Simulation summary

r²SCAN+rVV10 gives adsorption structure of O3 on bare, non-hydroxylated m-HfO2(-111) (associative (non-dissociative) adsorption at 0.76 nm⁻²) a shortest bond from adsorbate O to surface Hf of 2.14 Å and a largest Δr(O–O) upon adsorption of 0.125 Å.